Calculated properties

We ran DFT (r2SCAN) on KAgHF6 (P1) and found that its formation energy is -1.6 eV per atom. We ran DFT (r2SCAN) on GdMg2Ag (Fm-3m) and found that its mean Bader charge (Gd) is 0.69 e, its mean Bader charge (Mg) is 1.05 e and its mean Bader charge (Ag) is -2.78 e. When LaYIrPd (F-43m) is calculated with DFT (r2SCAN), the electrons per atom (filled shells, Ir 5d) is 8.1, the band centre from the Fermi level (filled shells, Ir 5d) is -2.49 eV, the electrons per atom (filled shells, Pd 4d) is 9.3 and the band centre from the Fermi level (filled shells, Pd 4d) is -3.38 eV. We ran DFT (r2SCAN) on Sc2Pt2Ga3Ge (Cm) and found that its states at Fermi level with spin-orbit coupling is 0.24 per eV per atom. We ran DFT (r2SCAN) on LaYPtAu (Amm2) and found that its unscreened plasma energy of free electrons is 4.34 eV, its least unscreened plasma energy over polarisations is 3.40 eV, its lowest plasmon is 5.49 eV, its plasmonic quality −ε1/ε2 at 633 nm is 0.27, its sunlight absorbed by an opaque piece is 43 % and its daylight through a 10 nm film is 43 %. We ran r2SCAN + SOC on C18H18N2 (P-1) and found that its valence spin splitting is 0.00 meV, its valence spin splitting coefficient α is 0.00 eV Å, its conduction spin splitting is 0.00 meV and its conduction spin splitting coefficient α is 0.00 eV Å. When KTl2BrF2 (P2_1/m) is calculated with r2SCAN+rVV10, the nearest neighbours (Tl–F) is 2.38 Å, the nearest neighbours (K–F) is 2.57 Å and the nearest neighbours (Tl–Br) is 3.08 Å. We ran DFT (r2SCAN) on BaSrH2Cl2 (P4mm) and found that its energy above hull is 13 meV/atom, its cohesive energy is 3.68 eV/atom and its density is 3.83 g/cm³. When As2Te5 (C2/m) is calculated with r2SCAN+rVV10, the electrons per atom (filled shells, Te 5p) is 4.0 and the band centre from the Fermi level (filled shells, Te 5p) is -2.94 eV. When Ca3PdSn3 (C2/m) is calculated with DFT (r2SCAN), the states at the Fermi level per eV per atom of its element (Ca 3d) is 0.22, the states at the Fermi level per eV per atom of its element (Pd 4d) is 0.21, the states at the Fermi level per eV per atom of its element (Sn 5s) is 0.017 and the states at the Fermi level per eV per atom of its element (Sn 5p) is 0.33. When CsAgOsCl6 (C2) is calculated with r2SCAN+rVV10, the mean Bader charge (Cs) is 0.90 e, the mean Bader charge (Ag) is 0.63 e, the mean Bader charge (Os) is 1.54 e and the mean Bader charge (Cl) is -0.51 e. When EuZn2Ge2 (I4/mmm) is calculated with DFT (r2SCAN), the electrons per atom (filled shells, Ge 4s) is 1.5, the band centre from the Fermi level (filled shells, Ge 4s) is -9.34 eV, the electrons per atom (filled shells, Ge 4p) is 3.4 and the band centre from the Fermi level (filled shells, Ge 4p) is -3.58 eV. When ordered Rb0.5Li0.5PuS2 (Cmcm) is calculated with DFT (r2SCAN), the formation energy is -2.0 eV per atom. We ran r2SCAN+U+rVV10 on KTiBr3 (P1) and found that its mean field temperature is 446 K, its Curie Weiss temperature is -390 K and its magnon bandwidth is 147 meV. We ran r2SCAN+rVV10 on SrLa4Te5 (I4/mmm) and found that its elastic constant (C11) is 90.6 GPa, its elastic constant (C12) is 64.6 GPa, its elastic constant (C13) is 13.1 GPa, its elastic constant (C33) is 134 GPa, its elastic constant (C44) is 11.0 GPa and its elastic constant (C66) is 65.5 GPa. When Sc3Ni3Ga (Cmcm) is calculated with DFT (r2SCAN), the field gradient Vzz (Ga) is 11.3 ×10²¹ V/m², the field gradient's asymmetry (Ga) is 0.49, the quadrupole coupling size (Ga) is 46.6 MHz and the highest NQR line (Ga) is 24.2 MHz.